DFT results

1. NaLiCdSnTe4 (space group I-4, no. 82): PBEsol Θ_D (elastic) 121.4 K
2. Zr3Mg (space group Pmmm, no. 47), on the lattice of Zr3Zn: PBEsol room-temperature resistivity 48 μΩ·cm